Task: estimate the HSE06 ΔSCF on r2SCAN geometries result for the metal atom (of those within 4 Å) whose 1s level changes most at an O vacancy (charge +2) in a-In–Ga–Zn–O with cation ratio In:Ga:Zn = 4:1:1 (remark: not checked against measurements; a learned potential made the glass; without the cell's charged background, about 0.2 eV higher per unit of positive charge; most sites include a lasting rearrangement of the glass).
Answer: In 3d XPS binding-energy shift from the element's average in the defect-free film (mean over 22 In-occupied sites) 0.47 eV, lowest In 3d binding energy shift among 22 In sites with respect to the In average in the defect-free film -0.66 eV and shift in In 3d core-electron binding energy (ΔCEBE) from the In average of the film without defects, maximum of 22 indium sites 0.96 eV

Task: estimate the r2SCAN ΔSCF result for an In atom (with a share of the trapped electrons; neighbours O at 2.18, 2.19 and 2.36 Å; nearest metal Zn at 3.01 Å; 2.35 Å from the defect) at an O vacancy holding one H (charge -1; as H on metal; the missing O was bonded to 4 In; nearest metals In at 1.9 Å, In at 2.1 Å, In at 2.4 Å, In at 2.9 Å and Ga at 3.5 Å) in amorphous In-Ga-Zn oxide (In:Ga:Zn = 3:2:1) (remark: not checked against measurements; a learned potential made the glass; it may ionize in a larger cell; metals trap two of the electrons, and in HSE06 such forms are almost never as stable as charge +1; without the cell's charged background, about 0.2 eV higher per unit of positive charge).
Answer: indium 3d core-level binding energy minus its mean value in the film without defects -1.01 eV

Q: What does LAK ΔSCF on r2SCAN geometries give for an In atom (neighbours O at 2.07, 2.11, 2.14 and 2.34 Å; H at 1.73 Å; nearest metal In at 3.45 Å; 1.73 Å from the defect) at interstitial H (charge -1; as H on metal; nearest metals In at 1.7 Å, In at 2.0 Å, In at 3.0 Å, In at 3.3 Å and In at 3.4 Å) in indium gallium oxide (amorphous, 3 In per 1 Ga) (remark: not checked against measurements; a learned potential made the glass; usually not the lowest form at this charge; without the cell's charged background, about 0.2 eV higher per unit of positive charge)?
A: The indium 3d core-level binding energy minus its mean value in the film without defects is -0.19 eV.

Task: estimate the HSE06 ΔSCF on r2SCAN geometries result for an In atom (neighbours O at 2.12, 2.12, 2.14 and 2.16 Å; H at 1.80 Å; nearest metal Zn at 2.98 Å; 1.8 Å from the defect) at interstitial H (charge -1; as H on metal; nearest metals In at 1.8 Å, In at 2.2 Å, Zn at 2.4 Å, Ga at 3.1 Å and Ga at 3.3 Å) in amorphous InGaZnO4 (remark: not checked against measurements; a learned potential made the glass; usually not the lowest form at this charge; includes a lasting rearrangement of the glass; without the cell's charged background, about 0.2 eV higher per unit of positive charge).
Answer: indium 3d core-level binding energy minus its mean value in the film without defects 0.05 eV

Task: estimate the HSE06 ΔSCF on r2SCAN geometries result for an In atom (neighbours O at 1.99, 2.05, 2.06 and 2.07 Å; nearest metal Zn at 3.15 Å; 2.17 Å from the defect) at an O vacancy (charge +2; the missing O was bonded to 4 In; nearest metals In at 2.0 Å, In at 2.2 Å, In at 2.3 Å, In at 2.3 Å and Ga at 3.4 Å) in a-In–Ga–Zn–O with cation ratio In:Ga:Zn = 10:1:1 (remark: not checked against measurements; a learned potential made the glass; without the cell's charged background, about 0.2 eV higher per unit of positive charge).
Answer: indium 3d core-level binding energy minus its mean value in the film without defects 0.13 eV

Q: What does LAK ΔSCF on r2SCAN geometries give for an In atom (neighbours O at 2.10, 2.19, 2.21 and 2.24 Å; H at 1.74 Å; nearest metal In at 3.33 Å; 1.74 Å from the defect) at an O vacancy holding two H (charge 0; as two H on metals; the missing O was bonded to 1 In and 2 Ga; nearest metals Ga at 2.0 Å, Ga at 2.2 Å, In at 2.7 Å, In at 3.4 Å and In at 3.6 Å) in a-In–Ga–Zn–O with cation ratio In:Ga:Zn = 3:1:1 (remark: not checked against measurements; a learned potential made the glass)?
A: The indium 3d core-level binding energy minus its mean value in the film without defects is -0.51 eV.

Q: What does HSE06 ΔSCF on r2SCAN geometries give for an In atom (with a share of the trapped electrons; neighbours O at 2.15, 2.23, 2.23 and 2.38 Å; nearest metal Ga at 2.70 Å; 1.59 Å from the defect) at an O vacancy with one H 2.5 Å away (charge -1; as H on metal; the missing O was bonded to 2 In, 1 Ga and 1 Zn; the metals nearest to the vacant site are In at 1.6 Å, Ga at 1.7 Å, Zn at 2.3 Å, In at 2.6 Å and In at 3.5 Å) in a-In–Ga–Zn–O with cation ratio In:Ga:Zn = 2:3:1 (remark: not checked against measurements; a learned potential made the glass; metals trap two of the electrons, and in HSE06 such forms are almost never as stable as charge +1; without the cell's charged background, about 0.2 eV higher per unit of positive charge)?
A: The indium 3d core-level binding energy minus its mean value in the film without defects is -0.11 eV.

Task: estimate the r2SCAN ΔSCF result for an In atom (with a share of the trapped electrons; neighbours O at 2.07, 2.26 and 2.28 Å; nearest metal In at 2.93 Å; 2.61 Å from the defect) at interstitial H (charge -1; as a hydroxyl; nearest metals In at 2.6 Å, In at 2.6 Å, In at 2.7 Å, Zn at 2.9 Å and In at 2.9 Å) in indium zinc oxide (amorphous, 5 In per 1 Zn) (remark: not checked against measurements; a learned potential made the glass; it may ionize in a larger cell; metals trap two of the electrons, and in HSE06 such forms are almost never as stable as charge +1; includes a lasting rearrangement of the glass; without the cell's charged background, about 0.2 eV higher per unit of positive charge).
Answer: indium 3d core-level binding energy minus its mean value in the film without defects -0.13 eV

Task: estimate the HSE06 ΔSCF on r2SCAN geometries result for an In atom (with a share of the trapped electrons; neighbours O at 2.10, 2.17 and 2.28 Å; nearest metal Ga at 2.66 Å; 1.72 Å from the defect) at an O vacancy with one H 3.6 Å away (charge -1; as H on metal; the missing O was bonded to 1 In, 2 Ga and 1 Zn; the metals nearest to the vacant site are Ga at 1.3 Å, In at 1.7 Å, Zn at 2.7 Å, Ga at 3.1 Å and Zn at 3.3 Å) in a-In–Ga–Zn–O with cation ratio In:Ga:Zn = 2:1:3 (remark: not checked against measurements; a learned potential made the glass; metals trap two of the electrons, and in HSE06 such forms are almost never as stable as charge +1; without the cell's charged background, about 0.2 eV higher per unit of positive charge).
Answer: indium 3d core-level binding energy minus its mean value in the film without defects -0.13 eV

Q: What does r2SCAN ΔSCF on HSE06 geometries give for an In atom (bonded to 4 O at 2.06 to 2.49 Å and 1 N at 2.17 Å; bonded to the added N; 6.0 Å into the amorphous InGa3Zn2O8 from the other interface) at an O vacancy with added N (charge 0; spin moment 1 μB; 6.4 Å into the amorphous InGa3Zn2O8 from the interface) in a stack of a-HfO2/a-InGa3Zn2O8 stack (remark: atoms' shifts narrowly missed their lab check; one small model of the interface; the mean of any spin-split line)?
A: The change in the same atom's In 3d binding energy on introducing the defect is -0.21 eV.

Q: What does r2SCAN ΔSCF give for an In atom (neighbours O at 2.00, 2.06, 2.14, 2.19 and 2.33 Å; nearest metal Zn at 2.84 Å; 2.23 Å from the defect) at an O vacancy (charge +2; the missing O was bonded to 2 In and 1 Ga; nearest metals Ga at 2.0 Å, In at 2.2 Å, In at 2.5 Å, Ga at 3.3 Å and Zn at 3.6 Å) in amorphous In-Ga-Zn oxide (In:Ga:Zn = 2:1:2) (remark: not checked against measurements; a learned potential made the glass; includes a lasting rearrangement of the glass; without the cell's charged background, about 0.2 eV higher per unit of positive charge)?
A: The indium 3d core-level binding energy minus its mean value in the film without defects is 0.40 eV.

Q: What does r2SCAN ΔSCF give for an In atom (with a share of the trapped electrons; neighbours O at 2.13, 2.19 and 2.40 Å; nearest metal In at 3.12 Å; 4.07 Å from the defect) at an O vacancy holding one H (charge -1; as H on metal; the missing O was bonded to 4 In; nearest metals In at 2.0 Å, In at 2.2 Å, In at 2.4 Å, In at 2.6 Å and Ga at 3.4 Å) in indium gallium oxide (amorphous, 2 In per 1 Ga) (remark: not checked against measurements; a learned potential made the glass; it may ionize in a larger cell; metals trap two of the electrons, and in HSE06 such forms are almost never as stable as charge +1; includes a lasting rearrangement of the glass; without the cell's charged background, about 0.2 eV higher per unit of positive charge)?
A: The indium 3d core-level binding energy minus its mean value in the film without defects is -0.66 eV.

Q: What does HSE06 ΔSCF give for an In atom (bonded to 5 O at 2.20 to 2.46 Å and 1 Al at 2.89 Å; 1.8 Å from the defect's centre; 1.0 Å into the amorphous In3GaZn2O8 from the interface) at an O vacancy (charge 0; 0.6 Å into the amorphous In3GaZn2O8 from the interface) in a stack of a-Al2O3/a-In3GaZn2O8 stack (remark: atoms' shifts narrowly missed their lab check; one small model of the interface)?
A: The In 3d XPS peak shift toward higher binding energy from the average position inside the amorphous In3GaZn2O8 before the defect is introduced is -0.24 eV.

Task: estimate the LAK ΔSCF on r2SCAN geometries result for an In atom (with a share of the trapped electrons; neighbours O at 2.11, 2.12, 2.18 and 2.28 Å; nearest metal Zn at 3.07 Å; 2.79 Å from the defect) at interstitial H (charge -1; as a hydroxyl; nearest metals Zn at 2.4 Å, Zn at 2.7 Å, Zn at 2.7 Å, In at 2.8 Å and In at 2.9 Å) in amorphous In-Zn oxide (In:Zn = 2:1) (remark: not checked against measurements; a learned potential made the glass; it may ionize in a larger cell; metals trap two of the electrons, and in HSE06 such forms are almost never as stable as charge +1; includes a lasting rearrangement of the glass; without the cell's charged background, about 0.2 eV higher per unit of positive charge).
Answer: indium 3d core-level binding energy minus its mean value in the film without defects -0.31 eV

Q: What does r2SCAN ΔSCF give for an In atom (neighbours O at 2.03, 2.07, 2.19, 2.22 and 2.27 Å; nearest metal Ga at 3.05 Å; 2.29 Å from the defect) at an O vacancy (charge +2; the missing O was bonded to 2 In, 1 Ga and 1 Zn; nearest metals Zn at 2.2 Å, In at 2.3 Å, In at 2.3 Å, Ga at 2.9 Å and Ga at 3.2 Å) in amorphous In-Ga-Zn oxide (In:Ga:Zn = 1:3:2) (remark: not checked against measurements; a learned potential made the glass; without the cell's charged background, about 0.2 eV higher per unit of positive charge)?
A: The indium 3d core-level binding energy minus its mean value in the film without defects is 0.35 eV.

Task: estimate the LAK ΔSCF on r2SCAN geometries result for an In atom (with a share of the trapped electrons; neighbours O at 2.17, 2.21, 2.24, 2.32 and 2.33 Å; nearest metal Ga at 2.66 Å; 1.94 Å from the defect) at an O vacancy holding one H (charge -1; as H on metal; the missing O was bonded to 1 In and 2 Ga; nearest metals Ga at 1.7 Å, In at 1.9 Å, Ga at 2.1 Å, Ga at 3.1 Å and Ga at 3.6 Å) in indium gallium oxide (amorphous, 1 In per 5 Ga) (remark: not checked against measurements; a learned potential made the glass; metals trap two of the electrons, and in HSE06 such forms are almost never as stable as charge +1; without the cell's charged background, about 0.2 eV higher per unit of positive charge).
Answer: indium 3d core-level binding energy minus its mean value in the film without defects -0.39 eV

Task: estimate the r2SCAN ΔSCF on HSE06 geometries result for an In atom (bonded to 6 O at 2.07 to 2.38 Å; 3.4 Å from the defect's centre; 0.1 Å into the amorphous InGaZnO4 from the interface) at an O vacancy with added H and F (charge +2; 0.9 Å into the amorphous InGaZnO4 from the interface) in a stack of amorphous SiO2 on amorphous InGaZnO4 (model 2) (remark: atoms' shifts narrowly missed their lab check; one small model of the interface).
Answer: change in the same atom's In 3d binding energy on introducing the defect 0.59 eV

Task: estimate the HSE06 ΔSCF on r2SCAN geometries result for an In atom (with a share of the trapped electrons; neighbours O at 2.13, 2.19 and 2.28 Å; nearest metal Ga at 3.42 Å; 2.4 Å from the defect) at interstitial H (charge -1; as a hydroxyl; nearest metals In at 2.4 Å, Ga at 2.4 Å, Ga at 2.5 Å, Ga at 2.8 Å and Ga at 3.1 Å) in indium gallium oxide (amorphous, 1 In per 1 Ga) (remark: not checked against measurements; a learned potential made the glass; it may ionize in a larger cell; metals trap two of the electrons, and in HSE06 such forms are almost never as stable as charge +1; without the cell's charged background, about 0.2 eV higher per unit of positive charge).
Answer: indium 3d core-level binding energy minus its mean value in the film without defects -1.12 eV

Q: What does r2SCAN ΔSCF give for an In atom (with a share of the trapped electrons; neighbours O at 2.11, 2.12, 2.15 and 2.35 Å; nearest metal In at 3.05 Å; 4.42 Å from the defect) at interstitial H (charge -1; as a hydroxyl; nearest metals In at 2.6 Å, In at 2.7 Å, In at 2.8 Å, In at 2.8 Å and In at 2.9 Å) in amorphous In2O3 (remark: not checked against measurements; a learned potential made the glass; metals trap two of the electrons, and in HSE06 such forms are almost never as stable as charge +1; includes a lasting rearrangement of the glass; without the cell's charged background, about 0.2 eV higher per unit of positive charge)?
A: The indium 3d core-level binding energy minus its mean value in the film without defects is -0.04 eV.

Task: estimate the HSE06 ΔSCF on r2SCAN geometries result for an In atom (with a share of the trapped electrons; neighbours O at 2.25, 2.26, 2.29 and 2.61 Å; nearest metal Ga at 2.73 Å; 2.8 Å from the defect) at interstitial H (charge -1; as a hydroxyl; nearest metals Ga at 2.5 Å, Ga at 2.5 Å, Ga at 2.8 Å, In at 2.8 Å and In at 3.0 Å) in a-In–Ga–Zn–O with cation ratio In:Ga:Zn = 1:2:1 (remark: not checked against measurements; a learned potential made the glass; it may ionize in a larger cell; metals trap two of the electrons, and in HSE06 such forms are almost never as stable as charge +1; includes a lasting rearrangement of the glass; without the cell's charged background, about 0.2 eV higher per unit of positive charge).
Answer: indium 3d core-level binding energy minus its mean value in the film without defects -0.43 eV

Q: What does r2SCAN ΔSCF give for an In atom (neighbours O at 2.04, 2.09, 2.30 and 2.37 Å; H at 1.73 Å; nearest metal In at 3.34 Å; 1.73 Å from the defect) at an O vacancy holding two H (charge 0; as two H on metals; the missing O was bonded to 3 In; nearest metals In at 1.9 Å, In at 2.1 Å, In at 2.3 Å, In at 3.1 Å and Ga at 3.4 Å) in amorphous In-Ga-Zn oxide (In:Ga:Zn = 2:1:1) (remark: not checked against measurements; a learned potential made the glass)?
A: The indium 3d core-level binding energy minus its mean value in the film without defects is 0.11 eV.

Q: What does LAK ΔSCF on r2SCAN geometries give for an In atom (neighbours O at 2.08, 2.09, 2.10, 2.14 and 2.28 Å; nearest metal Zn at 3.05 Å) in indium zinc oxide (amorphous, 1 In per 2 Zn) (defect-free, quenched sample 6) (remark: not checked against measurements; a learned potential made the glass)?
A: The indium 3d core-level binding energy minus its mean value in the film without defects is 0.06 eV.

Task: estimate the LAK ΔSCF on r2SCAN geometries result for an In atom (with a share of the trapped electrons; neighbours O at 2.12, 2.14, 2.31 and 2.56 Å; nearest metal In at 2.83 Å; 1.66 Å from the defect) at an O vacancy holding one H (charge -1; as H on metal; the missing O was bonded to 2 In and 2 Zn; nearest metals In at 1.7 Å, In at 2.0 Å, Zn at 2.3 Å, Zn at 2.9 Å and Ga at 3.6 Å) in a-In–Ga–Zn–O with cation ratio In:Ga:Zn = 5:1:3 (remark: not checked against measurements; a learned potential made the glass; it may ionize in a larger cell; metals trap two of the electrons, and in HSE06 such forms are almost never as stable as charge +1; without the cell's charged background, about 0.2 eV higher per unit of positive charge).
Answer: indium 3d core-level binding energy minus its mean value in the film without defects -0.15 eV

Task: estimate the PBEsol ΔSCF on r2SCAN geometries result for the In–vacancy complex (InGa–VGa) in beta-Ga2O3 (charge -3, on the Ga site with 4 O at 1.84 to 1.87 Å, the Ga site with 4 O at 1.84 to 1.87 Å, the Ga site with 4 O at 1.84 to 1.87 Å and the Ga site with 6 O at 1.94 to 2.08 Å, atom: In with 6 O at 2.08 to 2.24 Å, part of the defect) (remark: such values missed their lab check, which had only other elements).
Answer: In 3d XPS chemical shift vs. In on the Ga site (q = 0) -0.65 eV